According to HSE06, Al-site Co (Co<sub>Al</sub>) in ordered In<sub>0.25</sub>Al<sub>0.75</sub>As (space group P-43m, No. 215) (an ordered alloy) has a minimum Co–As interatomic distance in charge state +1 of 2.43 Å, a Co displacement from the ideal lattice site, charge state +1 of 0.00 Å, a minimum Co–As interatomic distance in charge state 0 of 2.44 Å, a Co displacement from the ideal lattice site, charge state 0 of 0.00 Å, a minimum Co–As interatomic distance in charge state -1 of 2.45 Å and a Co displacement from the ideal lattice site, charge state -1 of 0.00 Å.